First-principles data

SiMe(OMe)3 adsorbed on α-cristobalite SiO2(101) with 4.9 single silanols per nm², coverage 0.61 per nm², intact by r²SCAN+rVV10 => shortest hydrogen bond (O-H···O, from the surface's H to the acceptor) 1.72 Å, largest change in C-O bond length on adsorption 0.016 Å, largest change in Si-O bond length on adsorption 0.014 Å